{"compound": "Cr₂VF₆", "space_group": "#5", "method": "r2SCAN+U", "formation enthalpy [eV atom⁻¹]": -2.74}
{"compound": "Nb₅VN₁₀", "space_group": "#8", "method": "r2SCAN meta-GGA", "formation enthalpy [eV atom⁻¹]": -1.00}